Simulation summary

Task: estimate the r2SCAN+rVV10//rev-vdW-DF2 result for an overlayer of CHC on Si-terminated TaSi2(10-12) (1.53 nm² cell) (remark: not checked against measurements; the surface itself rearranges).
Answer: adsorbate formation energy averaged over the layer, 6.5 nm⁻², with chemical potentials set by CH4(g) and H2(g) 3.13 eV, adsorbate formation energy averaged over the layer, 9.2 nm⁻², with chemical potentials set by CH4(g) and H2(g) 3.40 eV and adsorbate formation energy averaged over the layer, 11.8 nm⁻², with chemical potentials set by CH4(g) and H2(g) 3.77 eV

Q: What does r²SCAN give for Si on Ga's site next to a vacancy of Ga in β-Ga2O3 (space group C2/m) (in its lowest form at each charge) (remark: not checked against measurements)?
A: The lowest diagonal component of the elastic dipole tensor in its principal axes, for charge state -2 and a Fermi level at the valence band edge (positive if it swells the crystal) is -20.9 eV, the second-largest principal value of the elastic dipole tensor Pij at q = -2 with the Fermi level at the valence band edge (positive sign for expansion) is -0.7 eV and the elastic dipole tensor, max. principal value (q = -2, EF at VBM, > 0 for expansion) is 2.5 eV.

Task: estimate the LAK result for intermetallic ScNi (space group Pm-3m, No. 221) (remark: not checked against measurements).
Answer: ballistic-limit conductance per cross-sectional area, current crossing the (001) plane 0.920 ×10¹⁵ S/m², ballistic-limit conductance per cross-sectional area, current crossing the (110) plane 1.05 ×10¹⁵ S/m², ballistic-limit conductance per cross-sectional area, current crossing the (111) plane 1.12 ×10¹⁵ S/m² and orientation-averaged ballistic conductance per unit area 1.05 ×10¹⁵ S/m²

Q: What does ωB97X-D3(BJ) give for gaseous GeCl2(NMe3)⁺ (doublet, cation of: dichloro(trimethylamine)germanium)?
A: The Ge partial atomic charge (Hirshfeld) is 0.48 e, the Hirshfeld (stockholder) charge of each Cl atom is -0.03 e, the Hirshfeld charge on the trimethylamine ligand is 0.58 e, the net Hirshfeld spin population at the Ge site is 0.60, the Hirshfeld spin population ρ_spin of each Cl is 0.14 and the Hirshfeld spin population on the trimethylamine ligand is 0.12.

Q: What does PBEsol on r2SCAN+rVV10 geometries give for a freestanding ZrO2 membrane with (011) faces and 8 cation layers, derived from the monoclinic P21/c polymorph (with 3 HCl taken up on each face per 38 Å² cell) (remark: not checked against measurements; sensitive to the arrangement of H)?
A: The magnitude of the vacuum-level offset between the two faces is 0.00 eV.

Task: estimate the rev-vdW-DF2 result for SiHI2 adsorbate on Ru/Si-terminated RuSi(110) in the CsCl structure (remark: this method missed its lab check).
Answer: formation energy (gas-phase references: HI, SiH4, H2) -3.50 eV

Task: estimate the ωB97M-V/SMD//B3LYP-D4 result for the aqueous cleavage of the Si-N bond of SiH(OH)2-NHSiH3 (a cluster model of silicon nitride) by OH⁻ (3 further explicit waters, etchant at 1 mol/L, associative path) (remark: this method missed its lab check).
Answer: electronic complexation energy (reactant complex minus separated reactants) -81.0 kJ mol⁻¹, ΔEel(separated reactants → TS1, Si–O formation + 2 H transfers) -29.3 kJ mol⁻¹, electronic energy of INT1 (adduct) relative to the isolated reactants -70.9 kJ mol⁻¹, electronic energy of TS2 (H transfer) relative to the separated reactants -35.2 kJ mol⁻¹, electronic energy of the adduct intermediate IM2 with respect to the separated reactants -46.3 kJ mol⁻¹ and E_elec(TS3, Si–N cleavage) − ΣE_elec(isolated reactants) -44.6 kJ mol⁻¹

Q: What does rev-vdW-DF2 give for an adlayer of atomic Mo on Mo/N-terminated β-Mo2N(001) (1.08 nm² cell) (remark: not checked against measurements; the surface itself rearranges; at best metastable in rev-vdW-DF2; lies above a mixture of thinner and denser layers in rev-vdW-DF2)?
A: The mean energy of formation per adsorbate from Mo(s) at 9.3 per nm² is 0.98 eV.